With transition-state theory on r²SCAN+rVV10 (no better than guessing on published processes), we obtain for the initial uptake of (1-ethyl-1,4-cyclohexadiene)(ethylbenzene)ruthenium after the inhibitor acetylacetone (enol) (100 Pa; a full layer wherever it stays) on bare Ru(0001) vs. a-SiO$_{2}$ (4.1 OH/nm²) (10 Pa precursor partial pressure) (remark: this method missed its lab check on sticking probabilities; first steps on ideal surfaces, not a film's selectivity; one patch of a glass that a learned potential made; the limits are for a further step that takes 1 s or no time; the reference surface relaxed to a lower form; the slab has a lower form; this approach missed its lab check on selectivity; uptake on Ru(0001) is rough; uptake on SiO2 is rough) a lower limit of log10 of the uptake rate on Ru(0001) over that on SiO2 (150 °C) of -23.7, a lower limit of log10 of the uptake rate on Ru(0001) over that on SiO2 (250 °C) of -19.8, a lower limit of log10 of the uptake rate on Ru(0001) over that on SiO2 (350 °C) of -16.5, a upper limit of log10 of the uptake rate on Ru(0001) over that on SiO2 (150 °C) of -19.4, a upper limit of log10 of the uptake rate on Ru(0001) over that on SiO2 (250 °C) of -12.6 and a upper limit of log10 of the uptake rate on Ru(0001) over that on SiO2 (350 °C) of -8.9.